DFT results

At the a learned potential, on slabs that it relaxed and DFT didn't level, LiAsTeO6 (No. 163) (face: (0 0 1)) shows a ⟨γ⟩_Wulff (MLIP-relaxed slabs, not DFT-relaxed) of 0.72 J m-2, an area fraction of the dominant facet family in the Wulff shape (MLIP-relaxed slabs, no DFT relaxation) of 47 %, a flatness of the Wulff construction from slabs optimized with a machine-learned interatomic potential and not with DFT of 2.97, an elongation of the Wulff construction from slabs optimized with a machine learning interatomic potential but not with DFT of 1, an ECS sphericity from MLFF-relaxed slabs without DFT relaxation of 0.78 and an A({001})/A_total in the Wulff construction (slabs relaxed by MLIP only, not DFT) of 47 %.
According to a learned potential, on slabs that it relaxed and DFT didn't, BiBaO3 (No. 146) has a ⟨γ⟩_Wulff (MLIP-relaxed slabs, not DFT-relaxed) of 0.70 J m-2, an area fraction of the dominant facet family in the Wulff shape (MLIP-relaxed slabs, no DFT relaxation) of 22 %, a flatness of the Wulff construction from slabs optimized with a machine-learned interatomic potential and not with DFT of 1, an elongation of the Wulff construction from slabs optimized with a machine learning interatomic potential but not with DFT of 1.06 and an ECS sphericity from MLFF-relaxed slabs without DFT relaxation of 0.96.
According to a learned potential, on slabs that it relaxed and DFT didn't, La2Ni2Br (P-6m2) has a ⟨γ⟩_Wulff (MLIP-relaxed slabs, not DFT-relaxed) of 0.85 J m-2, an area fraction of the dominant facet family in the Wulff shape (MLIP-relaxed slabs, no DFT relaxation) of 37 %, a flatness of the Wulff construction from slabs optimized with a machine-learned interatomic potential and not with DFT of 1.91, an elongation of the Wulff construction from slabs optimized with a machine learning interatomic potential but not with DFT of 1 and an ECS sphericity from MLFF-relaxed slabs without DFT relaxation of 0.90.
At the a learned potential, on slabs that it relaxed and DFT didn't level, scrutinyite-type SnO2 shows a ⟨γ⟩_Wulff (MLIP-relaxed slabs, not DFT-relaxed) of 1.78 J m-2, an area fraction of the dominant facet family in the Wulff shape (MLIP-relaxed slabs, no DFT relaxation) of 42 %, a flatness of the Wulff construction from slabs optimized with a machine-learned interatomic potential and not with DFT of 1.07, an elongation of the Wulff construction from slabs optimized with a machine learning interatomic potential but not with DFT of 1.05 and an ECS sphericity from MLFF-relaxed slabs without DFT relaxation of 0.95.
At the a learned potential, on slabs that it relaxed and DFT didn't level, Ba3Ta6Si4O26 (P-62m) shows a ⟨γ⟩_Wulff (MLIP-relaxed slabs, not DFT-relaxed) of 1.34 J m-2, an area fraction of the dominant facet family in the Wulff shape (MLIP-relaxed slabs, no DFT relaxation) of 62 %, a flatness of the Wulff construction from slabs optimized with a machine-learned interatomic potential and not with DFT of 1, an elongation of the Wulff construction from slabs optimized with a machine learning interatomic potential but not with DFT of 1.1 and an ECS sphericity from MLFF-relaxed slabs without DFT relaxation of 0.88.
According to a learned potential, on slabs that it relaxed and DFT didn't, V11O17 (No. 166) has a ⟨γ⟩_Wulff (MLIP-relaxed slabs, not DFT-relaxed) of 0.91 J m-2, an area fraction of the dominant facet family in the Wulff shape (MLIP-relaxed slabs, no DFT relaxation) of 47 %, a flatness of the Wulff construction from slabs optimized with a machine-learned interatomic potential and not with DFT of 1.69, an elongation of the Wulff construction from slabs optimized with a machine learning interatomic potential but not with DFT of 1 and an ECS sphericity from MLFF-relaxed slabs without DFT relaxation of 0.84.
At the a learned potential, on slabs that it relaxed and DFT didn't level, Mn5Ge2Si (No. 63) shows a ⟨γ⟩_Wulff (MLIP-relaxed slabs, not DFT-relaxed) of 1.73 J m-2, an area fraction of the dominant facet family in the Wulff shape (MLIP-relaxed slabs, no DFT relaxation) of 17 %, a flatness of the Wulff construction from slabs optimized with a machine-learned interatomic potential and not with DFT of 1.14, an elongation of the Wulff construction from slabs optimized with a machine learning interatomic potential but not with DFT of 1.02 and an ECS sphericity from MLFF-relaxed slabs without DFT relaxation of 0.98.
At the a learned potential, on slabs that it relaxed and DFT didn't level, Ba3SiO (No. 15) shows a ⟨γ⟩_Wulff (MLIP-relaxed slabs, not DFT-relaxed) of 0.44 J m-2, an area fraction of the dominant facet family in the Wulff shape (MLIP-relaxed slabs, no DFT relaxation) of 30 %, a flatness of the Wulff construction from slabs optimized with a machine-learned interatomic potential and not with DFT of 1.17, an elongation of the Wulff construction from slabs optimized with a machine learning interatomic potential but not with DFT of 1.06 and an ECS sphericity from MLFF-relaxed slabs without DFT relaxation of 0.93.